Al3Ir (P6_3/mmc), random distribution of iridium vacancies, c = 6.2/100 per lattice site, or 25% relative to Ir sites only; LDA on PBEsol geometries (remark: the perfect host distorts too; many defects may have changed form on relaxing); Fermi-level DOS per atom: 0.24 states/(eV atom)
amorphous multicomponent oxide with In, Ga and Zn cations in a mole ratio of 10:1:1, In atom (bonded to 6 O; 3.23 Å from the defect) at an O vacancy holding one H (charge -1; as H on metal; the missing O was bonded to 3 In and 1 Zn; nearest metals In at 1.7 Å, In at 2.0 Å, In at 2.3 Å, In at 3.5 Å and In at 3.9 Å); r²SCAN (remark: not checked against measurements; a learned potential made the glass; it may ionize in a larger cell; metals trap two of the electrons, and in HSE06 such forms are almost never as stable as charge +1; without the cell's charged background, about 0.2 eV higher per unit of positive charge; with the core hole its sign may differ); initial-state In 1s core-level binding energy shift relative to the In average in the defect-free film: -0.19 eV; initial-state In 1s core-level shift (CLS) from the same atom's binding energy in the pristine structure: -0.02 eV
HF adsorbed on the β-Si3N4(0001) surface bearing 6.0 Cl and 6.0 NH groups per nm², molecularly adsorbed at 0.67 per nm²; CCSD(T)-corrected RPA+rSE//r²SCAN+rVV10 (remark: not checked against measurements; at best metastable, as a reacted form is lower in r2SCAN+rVV10); E_slab+ads − E_slab − E_ads,free: -0.14 eV
a free-standing (-101) film of 16 cation layers cut from monoclinic (P21/c) ZrO2, bare; one-shot HSE06 on r²SCAN+rVV10 orbitals and geometries (remark: not checked against measurements; the k-mesh can miss a band edge); IP (average of both sides): 7.30 eV; mean of the top- and bottom-surface EAs: 1.95 eV; theoretical band-gap energy (counting any surface states): 5.36 eV
Nb (Im-3m), C trapped at a vacancy; RPBE on rescaled r²SCAN geometries (remark: not checked against measurements); base-10 logarithm of the number of vacancies per host atom needed to bind half of the carbon atoms at 100 °C: -5.8; base-10 logarithm of the number of vacancies per host atom needed to bind half of the carbon atoms at 400 °C: -3.6; base-10 logarithm of the number of vacancies per host atom needed to bind half of the carbon atoms at 800 °C: -2.6
reaction Al(hfac)Cl2* → Al(hfac)Cl* + Cl* on Al-terminated θ-CuAl2(001), hfac: hexafluoroacetylacetonate; harmonic transition-state theory on optB88-vdW//rev-vdW-DF2 (remark: the same calculation in rev-vdW-DF2 missed its lab check on barriers); log10 of the forward rate coefficient in s⁻¹ at 200 °C: 8.2; log10 of the forward rate coefficient in s⁻¹ at 300 °C: 9.0; log10 of the forward rate coefficient in s⁻¹ at 400 °C: 9.6; log10 kb (s⁻¹ per site, unit coverages) at 300 °C: 6.9; log10 of the reactive sticking coefficient at 300 °C: 0.0
the reaction Rh(CH2CHCH)* → Rh* + CH2CHCH* on Rh(211); rev-vdW-DF2 (remark: this method missed its lab check; the saddle has no imaginary mode on a rigid slab); activation energy from the adsorbed reactant: 0.40 eV
Co (0001), bare, reaction Hf(NMe2)4 → Hf(NMe2)3* + NMe2* (Hf(NMe2)4 = tetrakis(dimethylamido)hafnium) at a full inhibitor layer of (dimethylamino)trimethylsilane (bound by SiMe3(NMe2) → SiC5H14N* + ½ H2; 2.0 per nm²), less one molecule per cell,, 1.47 nm² of surface per supercell; r²SCAN+rVV10 (remark: not checked against measurements; the inhibitors move aside, over an unknown barrier); reaction energy to the adsorbed products, relative to the separated reactants: -1.91 eV
decomposition of chemisorbed or physisorbed CH3CH2CH2CH3 to surface-bound CH3CH2CH2CH2 and H on Al/Sc-terminated Al3Sc(111); harmonic transition-state theory on rev-vdW-DF2 (remark: this method missed its lab check on barriers); log10 of the forward rate coefficient in s⁻¹ at 200 °C: 0.4; log10 of the forward rate coefficient in s⁻¹ at 300 °C: 2.5; log10 of the forward rate coefficient in s⁻¹ at 400 °C: 3.9; log10 kb (s⁻¹ per site, unit coverages) at 300 °C: 3.2; log10 of the reactive sticking coefficient at 300 °C: -9.7
hydroxylated (101) surface of α-cristobalite SiO2, 4.9 OH nm⁻², all single silanols, reaction O-AlMe(OiPr)* + H2O → O-Al(OH)(OiPr)* + CH4 (co-reactant's ligand exchange; following O-H* + AlMe2(OiPr) → O-AlMe(OiPr)* + CH4; the grafted Al is bonded to one O and one OH of the surface), slab model with a 1.63 nm² lateral cell; transition-state theory on HSE06-D3(BJ)//r²SCAN+rVV10 (remark: r2SCAN+rVV10 missed its lab check on barriers; a lower path may exist); log10 k (s⁻¹) for barrier crossing from the adsorbed state, 300 °C: 2.5; log10 k (s⁻¹) for barrier crossing from the adsorbed state, 400 °C: 4.1
amorphous In-Ga-Zn oxide (In:Ga:Zn = 2:1:3), Zn atom (bonded to 4 O; to 3 O without the defect; 2.38 Å from the defect) at interstitial H (charge -1; as a hydroxyl; nearest metals Zn at 2.4 Å, Ga at 2.5 Å, In at 2.7 Å, In at 2.7 Å and In at 2.7 Å); LAK on r²SCAN geometries (remark: such values missed their lab check; a learned potential made the glass; metals trap two of the electrons, and in HSE06 such forms are almost never as stable as charge +1; includes a lasting rearrangement of the glass); ⁶⁷Zn NQCC (C_Q): -13.1 MHz
isolated Ir adatom on free-standing 1H-phase monolayer MoS2 with one S vacancy in the top surface, strained biaxially by +2% (tensile), as adsorbed, incident from above; r²SCAN+rVV10 (remark: this method missed its lab check); height above the mid-plane of the sheet: 1.69 Å
gaseous GeHI2, name: diiodogermyl radical; binary-encounter-Bethe (BEB) theory on Hartree-Fock orbitals with an ωB97M-V threshold (remark: not checked against measurements); total electron-impact ionization cross section at 70 eV: 14.0 Å²; total electron-impact ionization cross section at 100 eV: 12.7 Å²; total electron-impact ionization cross section at 200 eV: 9.09 Å²; total electron-impact ionization cross section at 500 eV: 4.94 Å²; total electron-impact ionization cross section at 1000 eV: 2.90 Å²
gaseous CoCp(CO)(OH2); r²SCAN-D4//PBE0-D3(BJ) (remark: a ground state's spin is unsure); relative energy of the broken-symmetry singlet (triplet = 0): 18.8 kJ/mol
Gd_Hf–V_O complex at the 180° (010) domain wall in orthorhombic Pca2_1 HfO2, tetragonal mode preserved across the wall, polar layers in registry, charge state +1, defect pair at (0, 0, 0) and (0.25, -0.25, -0.25) in the nonpolar parent cell, 3-fold coordinated O site, one pair per 53 Å² of wall, wall motion with O remaining inside its cation tetrahedron; HSE06 on r²SCAN+rVV10 geometries (remark: not checked against measurements); activation energy for motion of an equal area of pristine domain wall: 0.254 eV
the reaction HCOO* → CO2* + H* on Ir(111) precovered with 13.6 F per nm², 1.03 nm² cell; harmonic transition-state theory on rev-vdW-DF2 (remark: this method missed its lab check on clean surfaces' barriers; the barrier may be too high, as the path starts above the reactants' lowest state; the saddle is mainly another motion than the bond's breaking); log10 of the forward rate coefficient in s⁻¹ at 200 °C: -6.8; log10 of the forward rate coefficient in s⁻¹ at 300 °C: -3.0; log10 of the forward rate coefficient in s⁻¹ at 400 °C: -0.4; log10 kb (s⁻¹ per site, unit coverages) at 300 °C: -2.6
sapphire (Al2O3), V_Al defect, charge -2, spin 1/2, about C1 symmetry, nucleus: Al with 6 O at 1.83 to 1.95 Å, 1.87 Å from the atom with the most spin; PBEsol on HSE06 geometries (remark: the isotropic part lacks core polarization); ²⁷Al Fermi contact coupling A_iso: -18.4 MHz; axial hyperfine coupling constant b of ²⁷Al with A∥ = a + 2b: 0.87 MHz
Cu (111), bare, reaction [C8H17S]* + Ru(tmm)(CO)3 → [C8H17S]Ru(tmm)(CO)2* + CO (Ru(tmm)(CO)3 = tricarbonyl(trimethylenemethane)ruthenium) at a full inhibitor layer of 1-octanethiol (bound by OctSH → C8H17S* + ½ H2; 6.1 per nm²), 1.48 nm² of surface per supercell; optB88-vdW//r²SCAN+rVV10 (remark: not checked against measurements; from a constrained structure, not a true saddle); saddle-point energy relative to the isolated reactants: 9.02 eV; activation barrier from the adsorbed state: 9.47 eV
amorphous InGaZnO4 quenched at 270 K/ps, Zn atom (bonded to 4 O; 2.62 Å from the defect) at interstitial H (charge +1; as a hydroxyl; nearest metals Zn at 2.6 Å, Zn at 2.6 Å, Zn at 2.7 Å, In at 2.9 Å and Ga at 3.1 Å); r²SCAN (remark: not checked against measurements; a learned potential made the glass; without the cell's charged background, about 0.2 eV higher per unit of positive charge; with the core hole its sign may differ); initial-state Zn 1s core-level binding energy shift relative to the Zn average in the defect-free film: 0.50 eV; initial-state Zn 1s core-level shift (CLS) from the same atom's binding energy in the pristine structure: 0.15 eV
(10-10) slab in vacuum with 6 cation layers cleaved from bulk wurtzite ZnO (space group P6_3mc), clean surface, 2×1 supercell; r²SCAN on r²SCAN+rVV10 geometries (remark: not checked against measurements); surface energy per unit area (mean of both faces): 1.12 J/m^2; energy relative to bulk wurtzite (P63mc): 195.3 meV per cation; vacuum-level difference ΔE_vac between the two sides (absolute value): 0.01 eV
an O vacancy with 2 Al in place of Hf and Zr beside it near the interface of orthorhombic Hf0.5Zr0.5O2(100) on amorphous SiO2, 0.3 Å into the orthorhombic Hf0.5Zr0.5O2 from interface 1; HSE06 (remark: one site in one model); net spin moment, q = -2: 0.00 Bohr magnetons
gas-phase dissociation La(iPr-fmd)2⁺ → La(iPr-fmd) + iPr-fmd⁺ (rearranged), iPr-fmd: N,N'-diisopropylformamidinato; ωB97M-V//ωB97X-D3(BJ) (remark: not checked against measurements; a ground state's spin is unsure); D(0 K): 6.37 eV
gas-phase dissociative ionization e⁻ + InCl2(NHtBu) → InCl(NHtBu) + Cl⁺ + 2 e⁻; PBE0-D3(BJ)//ωB97X-D3(BJ) (remark: not checked against measurements); 0 K thermochemical limit for the reaction: 16.75 eV
Ru (0001), bare, reaction Ta(NMe2)5 → C10H29N5Ta* + H* (by C-H scission; Ta(NMe2)5 = pentakis(dimethylamido)tantalum), 10 Pa gas pressure, 1.01 nm² cell; transition-state theory on rev-vdW-DF2//r²SCAN+rVV10 (remark: this method missed its lab check on sticking probabilities; with estimated vibrations); Arrhenius parameter Ea for the rate constant from the adsorbed state at 250 °C: 0.11 eV; decadic logarithm of the rate coefficient in s⁻¹ for reaction out of the adsorbed state at 250 °C: 12.1; log10 of the reverse rate constant in s⁻¹ at 250 °C: 3.1; log10 γ (γ = reaction probability per collision) at 250 °C: 0.0